DFT results

CdHgSeTe (space group Pm, #6), [001] axis strained uniaxially by -0.8% / hybrid DFT (HSE06) / calculated minimum direct band gap: 0.498 eV / total energy per atom referenced to zero strain: 0.296 meV per atom / uniaxial stress σ (positive in tension): -0.369 GPa
Ga7P4Sb3 (space group R3m, #160) / r²SCANh / calculated minimum direct band gap: 0.215 eV
C40 chromium disilicide (space group P6222, #180) / MS0 / calculated minimum direct band gap: 1.105 eV [experiment: smallest direct gap = 0.67 eV (optical absorption)]
Na3AuO (space group Pm-3m, #221) / BLYP+D3(BJ) / calculated minimum direct band gap: 1.131 eV